Compound	Symmetry	Case	Functional	Result
GeSi5	Imm2	+2% uniaxial strain along [001]	GFN1-xTB (tight binding)	computed lowest direct band-gap energy E$_{dir}$ 0.839 eV
tetragonal Cu$_4$ZrS$_4$	No. 121	biaxially strained by +1.6% in the (110) plane, cell otherwise fixed	r2SCAN+D3(BJ)	computed band gap 1.93 eV